Calculated properties

Crystal & Space group & Theory & N(E$_{F}$) including spin-orbit coupling [per eV per atom] \\
\hline
Sr$_{2}$Ga$_{7}$Sn & P-4m2, No. 115 & DFT (r2SCAN) & 0.25 \\